{"formula": "the gas-phase dissociative ionization e⁻ + RhCp(C4H6) → RhCp + 1,3-C4H6⁺ + 2 e⁻", "case": "ligand: butadiene", "xc": "B2GP-PLYP-D3(BJ)//ωB97X-D3(BJ)", "remark": "not checked against measurements", "0 K thermochemical threshold energy [eV]": 12.56}
{"formula": "the gas-phase dissociative electron attachment e⁻ + CHBrI2 → CBrI2 + H⁻", "xc": "PBE0-D3(BJ)//ωB97X-D3(BJ)", "remark": "not checked against measurements", "0 K thermochemical threshold energy [eV]": 3.14}
{"formula": "the gas-phase dissociative ionization e⁻ + AlMe2(vinyl) → AlMe2⁺ + C2H3 + 2 e⁻", "xc": "ωB97M-V//ωB97X-D3(BJ)", "remark": "not checked against measurements", "0 K thermochemical threshold energy [eV]": 10.01}
{"formula": "the gas-phase dissociative ionization e⁻ + SiH3CH2SiH2Me → SiH3CH2SiH2 + CH3⁺ + 2 e⁻", "case": "parent molecule: 1,3-disilabutane", "xc": "ωB97M-V//ωB97X-D3(BJ)", "remark": "not checked against measurements", "0 K thermochemical threshold energy [eV]": 13.59}
{"formula": "the gas-phase dissociative electron attachment e⁻ + InMe2(tBu) → InMe(tBu) + CH3⁻", "xc": "r2SCAN-D4//ωB97X-D3(BJ)", "remark": "not checked against measurements", "0 K thermochemical threshold energy [eV]": 2.45}
{"formula": "the gas-phase dissociative electron attachment e⁻ + BCl2(OMe) → BCl(OMe)⁻ + Cl", "xc": "r2SCAN-D4//ωB97X-D3(BJ)", "remark": "not checked against measurements", "0 K thermochemical threshold energy [eV]": 4.33}
{"formula": "the gas-phase dissociative electron attachment e⁻ + Ir(SiH3)(CO) → Ir(SiH3)⁻ + CO", "xc": "r2SCAN-D4//ωB97X-D3(BJ)", "remark": "not checked against measurements", "0 K thermochemical threshold energy [eV]": 0.94}
{"formula": "polar dissociation of an isolated Ge(NH2)4 molecule to Ge(NH2)3⁺ and NH2⁻ by electron impact", "xc": "r2SCAN-D4//ωB97X-D3(BJ)", "remark": "not checked against measurements", "0 K thermochemical threshold energy [eV]": 9.13}
{"formula": "reaction TaO2I(g) + e⁻ → TaOI(g) + O⁻(g)", "xc": "CCSD(T)//ωB97X-D3(BJ)", "remark": "not checked against measurements; a ground state's spin is unsure", "0 K thermochemical threshold energy [eV]": 5.69}
{"formula": "the gas-phase dissociative ionization e⁻ + ZrCpH → ZrCp⁺ + H + 2 e⁻", "xc": "B2GP-PLYP-D3(BJ)//ωB97X-D3(BJ)", "remark": "not checked against measurements", "0 K thermochemical threshold energy [eV]": 8.57}
{"formula": "Mg(NCO)⁺ + Cl + 2e⁻ channel in electron ionization of gaseous MgCl(NCO)", "xc": "ωB97M-V//ωB97X-D3(BJ)", "remark": "not checked against measurements", "0 K thermochemical threshold energy [eV]": 12.51}
{"formula": "dissociative attachment of a free electron to CrCl2 (gas phase, products CrCl⁻ and Cl)", "xc": "PBE0-D3(BJ)//ωB97X-D3(BJ)", "remark": "not checked against measurements; a ground state's spin is unsure", "0 K thermochemical threshold energy [eV]": 2.62}
{"formula": "gas-phase ion-pair formation e⁻ + SiCl2(NMe2) → SiCl2⁻ + NMe2⁺ + e⁻", "xc": "PBE0-D3(BJ)//ωB97X-D3(BJ)", "remark": "not checked against measurements; a ground state's spin is unsure; the ion is taken intact, though it has a lower isomer", "0 K thermochemical threshold energy [eV]": 9.71}
{"formula": "polar dissociation of an isolated AlH(NH2)2 molecule to AlH(NH2)⁺ and NH2⁻ by electron impact", "xc": "r2SCAN-D4//ωB97X-D3(BJ)", "remark": "not checked against measurements", "0 K thermochemical threshold energy [eV]": 10.82}
{"formula": "dissociative ionization of gaseous CF3CHF by electron impact to give rearranged CF3CH⁺, neutral F and 2 outgoing electrons", "case": "parent molecule: 1,2,2,2-tetrafluoroethyl radical", "xc": "r2SCAN-D4//ωB97X-D3(BJ)", "remark": "not checked against measurements", "0 K thermochemical threshold energy [eV]": 12.75}
{"formula": "gas-phase DEA reaction e⁻ + BiCl → Bi⁻ + Cl", "xc": "ωB97M-V//ωB97X-D3(BJ)", "remark": "not checked against measurements", "0 K thermochemical threshold energy [eV]": 1.98}
{"formula": "gas-phase DI process e⁻ + Ru(OH)2 → 2e⁻ + Ru(OH)⁺ + OH", "xc": "CCSD(T)//ωB97X-D3(BJ)", "remark": "not checked against measurements", "0 K thermochemical threshold energy [eV]": 11.74}
{"formula": "the gas-phase dissociative electron attachment e⁻ + OsBr4 → OsBr3 + Br⁻", "xc": "PBE0-D3(BJ)//ωB97X-D3(BJ)", "remark": "not checked against measurements; a ground state's spin is unsure", "0 K thermochemical threshold energy [eV]": -0.63}
{"formula": "the gas-phase dissociative ionization e⁻ + AlH(NHMe) → AlH⁺ + NHMe + 2 e⁻", "xc": "CCSD(T)//ωB97X-D3(BJ)", "remark": "not checked against measurements", "0 K thermochemical threshold energy [eV]": 11.05}
{"formula": "the gas-phase dissociative electron attachment e⁻ + cyclohexene → C6H9 (SMILES [CH]1C=CCCC1) + H⁻", "xc": "r2SCAN-D4//ωB97X-D3(BJ)", "remark": "not checked against measurements", "0 K thermochemical threshold energy [eV]": 2.56}
{"formula": "OsO3⁺ + O + 2e⁻ channel in electron ionization of gaseous OsO4", "xc": "ωB97M-V//ωB97X-D3(BJ)", "remark": "not checked against measurements", "0 K thermochemical threshold energy [eV]": 15.43}
{"formula": "IrF2Cl⁺ + F + 2e⁻ channel in electron ionization of gaseous IrF3Cl", "xc": "ωB97M-V//ωB97X-D3(BJ)", "remark": "not checked against measurements; a ground state's spin is unsure", "0 K thermochemical threshold energy [eV]": 13.87}
{"formula": "the gas-phase dissociative ionization e⁻ + SnMe3(OSiH3) → SnMe2(OSiH3) + CH3⁺ + 2 e⁻", "xc": "B2GP-PLYP-D3(BJ)//ωB97X-D3(BJ)", "remark": "not checked against measurements", "0 K thermochemical threshold energy [eV]": 12.67}
{"formula": "gas-phase dissociative ionization e⁻ + SiH(OMe)2 → Si(OMe)2 + H⁺ + 2 e⁻", "xc": "B2GP-PLYP-D3(BJ)//ωB97X-D3(BJ)", "remark": "not checked against measurements", "0 K thermochemical threshold energy [eV]": 15.27}
{"formula": "gas-phase DI process e⁻ + IrF2(OH) → 2e⁻ + IrF2⁺ + OH", "xc": "B2GP-PLYP-D3(BJ)//ωB97X-D3(BJ)", "remark": "not checked against measurements", "0 K thermochemical threshold energy [eV]": 13.16}
{"formula": "MoOCl3⁺ + Cl + 2e⁻ channel in electron ionization of gaseous MoOCl4", "xc": "B2GP-PLYP-D3(BJ)//ωB97X-D3(BJ)", "remark": "not checked against measurements", "0 K thermochemical threshold energy [eV]": 10.62}
{"formula": "gas-phase dissociative ionization e⁻ + tBuCOOH → tBu⁺ + HOCO + 2 e⁻", "case": "parent molecule: pivalic acid", "xc": "PBE0-D3(BJ)//ωB97X-D3(BJ)", "0 K thermochemical threshold energy [eV]": 10.38}
{"formula": "the gas-phase dissociative electron attachment e⁻ + Mo(PhEt)2 → Mo(PhEt)⁻ + PhEt", "case": "PhEt: ethylbenzene", "xc": "B2GP-PLYP-D3(BJ)//ωB97X-D3(BJ)", "remark": "not checked against measurements", "0 K thermochemical threshold energy [eV]": 3.39}
{"formula": "dissociative attachment of a free electron to NO2 (gas phase, products NO⁻ and O)", "xc": "B2GP-PLYP-D3(BJ)//ωB97X-D3(BJ)", "remark": "not checked against measurements", "0 K thermochemical threshold energy [eV]": 3.05}
{"formula": "gas-phase dissociative ionization e⁻ + AlBr3(OMe2) → AlBr2(OMe2) + Br⁺ + 2 e⁻", "xc": "CCSD(T)//ωB97X-D3(BJ)", "remark": "not checked against measurements", "0 K thermochemical threshold energy [eV]": 16.22}
{"formula": "the gas-phase dissociative ionization e⁻ + AlMe(AsH3) → Al(AsH3) + CH3⁺ + 2 e⁻", "xc": "B2GP-PLYP-D3(BJ)//ωB97X-D3(BJ)", "remark": "not checked against measurements", "0 K thermochemical threshold energy [eV]": 12.62}
{"formula": "the gas-phase dissociative ionization e⁻ + BCl2(OH2) → BCl(OH2) + Cl⁺ + 2 e⁻", "xc": "PBE0-D3(BJ)//ωB97X-D3(BJ)", "remark": "not checked against measurements; a ligand is only loosely held, with no true bond", "0 K thermochemical threshold energy [eV]": 16.98}